Within DFT-PBEsol, the (110) B2 ScCd surface (7.4 Å thick film) is found to have a work function of 4.0 eV.